Simulation summary

scalar-relativistic ωB97M-V predicts that an isolated neutral Lu–Ta atom pair (lowest electronic state found, relative to the separate atoms) (remark: not checked against measurements; lacks spin-orbit coupling, which matters here) has a pair interaction energy at an interatomic distance of 1.8 Å of 5.004 eV, a pair interaction energy at an interatomic distance of 2 Å of 1.383 eV and a pair interaction energy at an interatomic distance of 2.2 Å of -0.140 eV. scalar-relativistic Hartree-Fock gives an isolated pair of neutral Hf and Hg atoms (lowest electronic state found, relative to the separate atoms) (remark: not checked against measurements; lacks spin-orbit coupling, which matters here) a pair interaction energy at an interatomic distance of 1.8 Å of 13.45 eV, a pair interaction energy at an interatomic distance of 2 Å of 6.873 eV, a pair interaction energy at an interatomic distance of 2.2 Å of 3.570 eV, a pair interaction energy at an interatomic distance of 2.4 Å of 1.933 eV, a pair interaction energy at an interatomic distance of 2.6 Å of 1.095 eV and a pair interaction energy at an interatomic distance of 2.8 Å of 0.651 eV.